{"formula": "bond-breaking step MoF₅* → MoF₄* + F* on boron-precovered molybdenum (110), 23.2 B nm⁻²", "case": "1.12 nm² cell", "xc": "RPBE//rev-vdW-DF2", "remark": "a ligand has nearly left the adsorbed molecule; the saddle has no imaginary mode on a rigid slab", "activation barrier from the adsorbed reactant [eV]": 0.02}
{"formula": "dissociation of adsorbed Si₂ into 2 adsorbed Si atoms on Ru(101̄5)", "xc": "RPBE//rev-vdW-DF2", "remark": "an adsorbate's atoms are at most weakly bonded to each other", "activation barrier from the adsorbed reactant [eV]": 0.75}